Simulation summary

Crystal & Symmetry & System & Method & Remark & Result \\
\hline
LaCoNiAs2 & I-4m2 & -1% uniaxial strain along [001] & r²SCAN & doubtful: it relaxed to a cell whose proportions differ from the given one's by over 8%; without LO-TO splitting & top zone-centre optical mode 250 cm-1 \\
InAl3P3Sb & P3m1 & - & DFT-LDA & - & formation energy from the elements -0.33 eV per atom \\